| Compound | System | Method | Ionization potential (IP) [eV] |
|---|---|---|---|
| ordered Sn₀.₅Si₀.₂₅Ge₀.₂₅Se₀.₅S₁.₅ | two-dimensional structure | LDA | 6.46 |